Simulation summary

Q: What does r2SCAN+rVV10 give for the (130) facet of Sr<sub>2</sub>ZnSbP [Cmc2<sub>1</sub>]?
A: The surface formation energy is 0.79 J/m^2.

Q: What does r2SCAN+rVV10 give for the (001) surface of MnIr2 [I4/mmm]?
A: The work function is 5.38 eV.

Q: What does r2SCAN meta-GGA give for ordered Mg<sub>0.2</sub>Zn<sub>0.8</sub>S [I-4]?
A: The B<sub>0</sub> is 74 GPa.

Task: estimate the Meep, on PBEsol result for rock-salt ScBi (gap: HSE06, wavelength: 365, period: 100, width: 30, height: 150).
Answer: 365 nm extinction ratio as a wire-grid polarizer 31.1 dB and transmittance of the wire-grid polariser at a wavelength of 365 nm 67 %

Task: estimate the r2SCAN+U, with HSE06's ε∞ result for MgMnGe2O6 [R3].
Answer: frequency of the highest optical mode at the Γ point (LO–TO splitting included) 730 cm⁻¹ and birefringence Δn at zero frequency 0.15

Q: What does r2SCAN+U give for Ag2V2O7 [P-1]?
A: The V/N is 14.0 A^3/atom.

Task: estimate the time-dependent r2SCAN result for ordered TiSn<sub>0.5</sub>Si<sub>1.5</sub> [C222<sub>1</sub>].
Answer: TDDFT principal electron energy-loss peak position 18.1 eV

Task: estimate the DFT (PBEsol) result for In<sub>3</sub>Se<sub>2</sub> [R-3m].
Answer: resistivity ρ at 300 K 34.6 μΩ cm

Q: What does r2SCAN meta-GGA give for TiOF [P4<sub>2</sub>/m]?
A: The calculated band gap is 0.49 eV.

Q: What does r2SCAN's bands fitted to HSE06's (with spin-orbit coupling) give for Bi<sub>2</sub>O<sub>2</sub>S [Pnnm]?
A: The SOC-included HSE06 gap of the input bands is 1.23 eV.

Task: estimate the r2SCAN+rVV10 result for NiPd<sub>2</sub>Te<sub>2</sub> [Ibam].
Answer: mass density 9.53 g cm⁻³, E<sub>hull</sub> (compound itself excluded from the hull) 3 meV atom⁻¹, crystal binding energy relative to isolated atoms 4.07 eV per atom and density of states at the Fermi energy 0.54 per eV per atom

Task: estimate the r2SCAN meta-GGA result for PtTeO4 [C2/c].
Answer: net magnetization 0.00 Bohr magnetons per atom

Task: estimate the r2SCAN+rVV10 result for CoAl<sub>6</sub> [Cmcm].
Answer: calculated band gap 0.00 eV

Q: What does PBE0, of the electrons alone, at long wavelengths give for delta-SrSiO<sub>3</sub>?
A: The birefringence Δn is 0.029 and the n is 1.626.
Measurements on SrSiO3 (monoclinic) find a refractive index of 1.637 (at 589 nm, larger of two listed indices).

Q: What does Boltzmann equation in r2SCAN+D4 give for SiTe [Pnma] (remark: without scattering by electrons)?
A: The average κ<sub>L</sub> at 300 K (BTE, r2SCAN) is 3.59 W/m-K, the lattice thermal conductivity along the least conductive direction at 300 K (BTE, r2SCAN) is 0.78 W/m-K and the anisotropy factor κ<sub>lat</sub>(max)/κ<sub>lat</sub>(min) at T = 300 K from the BTE with the r2SCAN meta-GGA is 10.20.

Task: estimate the HSE06+D3 result for Cd<sub>2</sub>OTe [I-42d].
Answer: net magnetization 0.00 Bohr magnetons per atom

Task: estimate the r2SCAN+U result for Ba<sub>2</sub>AlV<sub>2</sub>F<sub>11</sub> [P3<sub>2</sub>] (remark: without LO-TO splitting).
Answer: top zone-centre optical mode 720 cm⁻¹

Q: What does r2SCAN+rVV10 give for Lu2AgHg [Fm-3m]?
A: The net magnetization is 0.00 Bohr magnetons per atom.

Task: estimate the HSE06 hybrid DFT result for Cd<sub>3</sub>TeS<sub>2</sub> [Fdd2].
Answer: calculated band gap 1.67 eV

Task: estimate the r2SCAN meta-GGA result for Ti<sub>4</sub>Pd<sub>15</sub>Au [P4/mmm].
Answer: plasma frequency anisotropy ω<sub>p</sub>,mid/ω<sub>p</sub>,max along the principal axes 1, solar absorptivity of a planar surface 37 %, daylight transmittance at a film thickness of 10 nm 12 %, plasmonic quality factor −ε<sub>1</sub>/ε<sub>2</sub> at 633 nm 0.06, spectral reflectance at 633 nm 67 % and polarization contrast in reflectance at 633 nm 2 points

Task: estimate the r2SCAN meta-GGA result for the (111) facet of Rh<sub>6</sub>In<sub>2</sub>Si [Fm-3m].
Answer: surface formation energy 1.67 J/m^2

Q: What does Boltzmann transport at a constant relaxation time (r2SCAN's bands fitted to HSE06's, with spin-orbit coupling) give for ordered GeSe<sub>0.875</sub>S<sub>0.125</sub> [P-1] (temperature: 600, bands: hse06, doping: 19)?
A: The p-type Seebeck coefficient S (10¹⁹ cm⁻³, 600 K, CRTA) is 434 uV/K, the hole conductivity effective mass at 600 K and a carrier concentration of 10¹⁹ cm⁻³ is 0.96 m_0, the Fermi surface complexity factor at a hole concentration of 10¹⁹ cm⁻³ and 600 K is 1.9, the maximum p-type power factor at 600 K (τ = 10 fs) is 22.0 μW/(cm K²), the best-axis power factor S²σ at optimal hole doping at 600 K for a relaxation time of 10 fs is 29.8 μW/(cm K²) and the peak σS² along the most favourable axis relative to σS² along the least favourable axis at equal p-type doping (600 K) is 1.9.

Task: estimate the HSE06 hybrid DFT result for La<sub>6</sub>Al<sub>11</sub>NbO<sub>28</sub> [C2].
Answer: calculated band gap 5.14 eV

Task: estimate the HSE06, with r2SCAN's spin-orbit correction result for kesterite Ag<sub>2</sub>ZnSnTe<sub>4</sub>.
Answer: calculated photodiode band gap 0.70 eV

Task: estimate the Boltzmann equation in r2SCAN result for tetragonal LiBO<sub>2</sub>.
Answer: proportion of κ<sub>L</sub> due to wave-like phonon tunnelling at 300 K (Boltzmann equation, r2SCAN) 1.34 %, anisotropy factor κ<sub>lat</sub>(max)/κ<sub>lat</sub>(min) at T = 300 K from the BTE with the r2SCAN meta-GGA 1.09, lattice thermal conductivity along the least conductive direction at 300 K (BTE, r2SCAN) 34.55 W/m-K, r2SCAN Boltzmann-equation mean phonon linewidth relative to frequency at 300 K 0.78 % and isotropic average of the lattice thermal conductivity at 300 K at the r2SCAN level 35.58 W/m-K

Task: estimate the r2SCAN meta-GGA result for the (111) surface of Ni2TaGa [Fm-3m] (no spin).
Answer: work function 4.88 eV

Q: What does the Boltzmann equation for a metal (on r2SCAN's electron-phonon coupling, with PBEsol's spin-orbit correction) give for Ti5Re4Al [R-3m] (spin-orbit: if heavy)?
A: The electron-phonon resistivity ρ<sub>e</sub>-ph at T = 300 K is 87.47 μΩ cm, the phonon-limited resistivity at 300 K along the most conductive direction (r2SCAN, with any spin-orbit correction) is 82.92 μΩ cm, the resistivity anisotropy ρ<sub>max</sub>/ρ<sub>min</sub> (r2SCAN, with any spin-orbit correction) is 1.18, the r2SCAN electron mean free path at 300 K, including any spin-orbit correction is 2.6 nm, the r2SCAN Drude scattering time τ of electrons at 300 K, including any SOC correction is 9.5 fs and the electrical resistivity of a square nanowire 8 nm wide at 300 K (r2SCAN, with any SOC correction) is 103.2 μΩ cm.

Q: What does r2SCAN meta-GGA give for SrCo<sub>2</sub>As<sub>2</sub> [I4/mmm]?
A: The solar absorptivity of a planar surface is 49 %, the daylight transmittance at a film thickness of 200 nm is 0.00 %, the plasmonic quality factor −ε<sub>1</sub>/ε<sub>2</sub> at 555 nm is 0.02 and the spectral reflectance at 555 nm is 43 %.

Q: What does r2SCAN+DMFT at 600 K with a fixed double counting give for LiCo<sub>3</sub>Ga<sub>4</sub> [Pmmm] (remark: with mostly assumed scattering)?
A: The electronic thermal conductivity κ<sub>e</sub> in the paramagnetic state at 600 K from DMFT is 28.8 W/m-K.

Q: What does Meep, on r2SCAN with the gap of HSE06 give for Ca<sub>2</sub>ZrO<sub>4</sub> [Pbam]?
A: The 365 nm extinction ratio as a wire-grid polarizer is 0.0 dB and the transmittance of the wire-grid polariser at a wavelength of 365 nm is 96 %.

Task: estimate the r2SCAN meta-GGA result for the (210) facet of Y<sub>3</sub>AlN [Pm-3m].
Answer: work function 3.17 eV

Task: estimate the r2SCAN meta-GGA result for YIn<sub>3</sub>N<sub>4</sub> [Cm].
Answer: κ<sub>ph</sub>,a (300 K, r2SCAN BTE) 43.37 W/m-K, lattice thermal conductivity along the b axis at 300 K (BTE, r2SCAN) 52.50 W/m-K, κ<sub>ph</sub> ∥ c (300 K, BTE, r2SCAN) 38.65 W/m-K, mean free path above which phonons carry half of the heat at 300 K (Boltzmann transport, r²SCAN) 99.9 nm, average LTC at 300 K excluding isotope scattering, from r2SCAN Boltzmann transport calculations 44.66 W/m-K and 4-phonon to total scattering rate ratio for heat-carrying modes (phonon BTE, r2SCAN, 300 K) 6.0 %